Simulation summary

Task: estimate the transition-state theory on rev-vdW-DF2//r2SCAN+rVV10 result for the reaction Ru(EtCp)2 → C14H17Ru* + H* (by C-H scission, on the surface's metal atoms; Ru(EtCp)2 = bis(ethylcyclopentadienyl)ruthenium) at a full inhibitor layer of benzaldehyde (bound by benzaldehyde → benzaldehyde*; 2.2 per nm²), less one molecule per cell, on pristine TiN(100) (at a gas pressure of 10 Pa, in a 1.78 nm² simulation cell) (remark: not checked against measurements; a higher saddle may lie on the way; no saddle was found; the products lie above the transition state; with estimated vibrations).
Answer: lg of the reactive collision probability at the surface at 250 °C -1.4

Task: estimate the transition-state theory on r2SCAN+rVV10 result for the reaction MoF6 → MoF4* + F* + F* at a full inhibitor layer of trimethoxy(propyl)silane (bound by Si(nPr)(OMe)3 → SiC5H13O2* + CH2O* + ½ H2; 2.0 per nm²), less one molecule per cell, on bare Mo(110) (1.54 nm² cell, gas at 10 Pa) (remark: not checked against measurements; an upper limit; with estimated vibrations).
Answer: lg of the reactive collision probability at the surface at 400 °C 0.0